Simulation summary

According to r²SCAN+rVV10 with HSE06 band edges, the S self-interstitial ($\mathrm{S_{i}}$) in ordered CdTe$_{0.2}$S$_{0.8}$ (space group I-4m2) (in the growth that favours it most) (remark: further charges may be stable) has a formation energy at the VBM for charge state +2 of 1.17 eV.
According to r²SCAN, AlVO3 (space group P21/m) has a T$_{MFA}$ of 224 K and a paramagnetic Curie temperature θ$_p$ of -250 K.
At the r²SCAN with spin–orbit coupling level, As$_2$FeZr (space group P4/nmm) shows a Zr orbital magnetic moment (spin quantization axis along c) of -0.007 Bohr magnetons, a Fe orbital magnetic moment (spin quantization axis along c) of 0.065 Bohr magnetons, an orbital contribution to the Zr magnetic moment with spins oriented along the a axis of -0.008 Bohr magnetons and an orbital contribution to the Fe magnetic moment with spins oriented along the a axis of 0.073 Bohr magnetons.
At the HSE06 with spin–orbit coupling level, the In$_{0.25}$Al$_{0.75}$As$_{0.375}$P$_{0.625}$/AlGaAs (Al content 68.75%) heterojunction, pseudomorphic on GaAs(001) shows a conduction band offset E$_c$(second layer) − E$_c$(first layer) of 0.185 eV.
At the r²SCAN level, CoCuPt$_6$ (space group Fm-3m) shows an EFG V$_{zz}$ (Pt) of -5.27 ×10²¹ V/m² and an EFG asymmetry parameter η at the Pt site of 0.61.
According to r²SCAN with spin–orbit coupling, ordered AgIn$_{0.5}$Al$_{0.5}$O$_2$ (space group P-3m1) (remark: The undoped crystal's own electrons and holes change the coefficient by 10 μV/K or more up to 10¹⁸ per cm³ at 900 K, and the second set's often at heavier doping and lower temperature too. Those values hang on the gap, and on giving electrons and holes the same relaxation time. r2SCAN usually makes a gap too narrow. HSE06 gives these bands a gap of 2.03 eV) has a thermoelectric power of the undoped crystal at 600 K with density-of-states scattering of -898 μV/K.
According to r²SCAN+rVV10 and r²SCAN, LiAlTe2 (space group I-42d) has a m* (hole polaron) of 0.69 m₀.
According to r²SCAN with spin–orbit coupling, electrons in beta-As$_2$Te$_3$ (space group R-3m) (remark: The undoped crystal's own electrons and holes change the coefficient by 10 μV/K or more up to 10¹⁸ per cm³ at 300 K, up to 10¹⁹ at 600 K and up to 10²⁰ at 900 K, and the second set's often at heavier doping and lower temperature too. Those values hang on the gap, and on giving electrons and holes the same relaxation time. r2SCAN usually makes a gap too narrow. HSE06 gives these bands a gap of 0.38 eV) has a peak relaxation-time-normalized power factor at 600 K with S at least 100 μV K⁻¹ in absolute value of 64 ×10¹⁰ W/(m K² s).
At the r²SCAN level, the 197Au Mössbauer spectrum of AuCu$_6$Ge$_2$ (space group Immm) shows an Au quadrupole splitting of -1.58 mm/s, an EFG V$_{zz}$ (Au) of -14.6 ×10²¹ V/m² and an EFG asymmetry parameter η at the Au site of 0.33.
At the r²SCAN level, the 197Au Mössbauer spectrum of AlAuCaIn (space group C2/m) shows an Au quadrupole splitting of 0.87 mm/s, an EFG V$_{zz}$ (Au) of 7.45 ×10²¹ V/m² and an EFG asymmetry parameter η at the Au site of 0.79.
At the r²SCAN level, CrIn$_2$Zr$_6$ (space group P-62m) shows a mean spins by Hirshfeld partitioning (Cr) of 2.73 μB.
At the r²SCAN+rVV10 level, Bi$_2$HgK$_4$ (space group R-3m) shows an EFG V$_{zz}$ (Hg) of -58.7 ×10²¹ V/m², an EFG asymmetry parameter η at the Hg site of 0.00, a magnitude of C$_Q$(Hg) of 550 MHz and a highest Hg NQR frequency of 275 MHz.
At the r²SCAN with HSE06 band edges level, Hf vacancy in Hf3TiO8 (space group P-1) (site 2i at 0.22 0.29 0.48) shows a (0/−) thermodynamic transition level above the valence band edge of 1.35 eV and a (0/−) thermodynamic transition level below the conduction band edge of 3.24 eV.
According to r²SCAN, HfIr$_4$MgZn$_2$ (space group P4/mmm) has a magnitude of C$_Q$(Hf) of 82.0 MHz, a highest Hf NQR frequency of 17.6 MHz, an EFG V$_{zz}$ (Ir) of -1.57 ×10²¹ V/m², an EFG asymmetry parameter η at the Ir site of 0.27, a magnitude of C$_Q$(Ir) of 31.0 MHz and a highest Ir NQR frequency of 15.7 MHz.
At the r²SCAN with spin–orbit coupling level, Mn$_3$Rh$_4$Sn (space group I4/mmm) shows a Rh orbital magnetic moment (spin quantization axis along c) of 0.007 Bohr magnetons, a Sn orbital magnetic moment (spin quantization axis along c) of 0.003 Bohr magnetons, an orbital contribution to the Rh magnetic moment with spins oriented along the a axis of 0.006 Bohr magnetons and an orbital contribution to the Sn magnetic moment with spins oriented along the a axis of 0.003 Bohr magnetons.
At the r²SCAN level, Ge$_3$NaP$_3$ (space group Pmc2$_1$) shows a root mean square displacement (RMSD) of Na along the crystallographic a axis at 298 K of 0.158 Å, an rms displacement u$_{rms}$ of Na along [010] at T = 298 K of 0.143 Å, an rms displacement of Na along c at 298 K of 0.168 Å, a root mean square displacement (RMSD) of Ge along the crystallographic a axis at 298 K of 0.092 Å, an rms displacement u$_{rms}$ of Ge along [010] at T = 298 K of 0.111 Å and an rms displacement of Ge along c at 298 K of 0.099 Å.